According to r²SCAN, wide sample 1 of the contact of amorphous Ti₀.₅₀Si₀.₅₀ on silicon with Si replaced by P at plane 3, site 1 (4 Si neighbours) has a volume added by the dopant of -5.55 Å³, an energy left once the dopant is taken out of 0.025 eV and a volume change left once the dopant is taken out, in size of 2.4 Å³.
At the r²SCAN level, Sn_Si in the film at the a-Ti₀.₅₀Si₀.₅₀/Si interface (sample 10, site 1, neighbors: 1 Ti, 3 Si) shows a volume added by the dopant of 7.18 Å³, an energy left once the dopant is taken out of 0.00039 eV and a volume change left once the dopant is taken out, in size of 0.0098 Å³.
At the r²SCAN level, an amorphous Ti₀.₅₀(Si,Ge)0.50 contact on Si₀.₅Ge₀.₅ (sample 9) with the Ge atom at site 4 of layer 1 (coordinated to 3 Ti, 2 Ge and 1 Si) replaced by Ga shows a volume added by the dopant of -2.62 Å³, an energy left once the dopant is taken out of 0.0014 eV and a volume change left once the dopant is taken out, in size of 0.10 Å³.
According to r²SCAN, the boron dopant occupying silicon site 4 (surrounded by 3 Ti, 1 Ge and 2 Si) in the film of an a-Ti₀.₅₀(Si,Ge)0.50-on-Si₀.₅Ge₀.₅ contact (wide sample 9) has a volume added by the dopant of -6.55 Å³, an energy left once the dopant is taken out of 0.0012 eV and a volume change left once the dopant is taken out, in size of 0.18 Å³.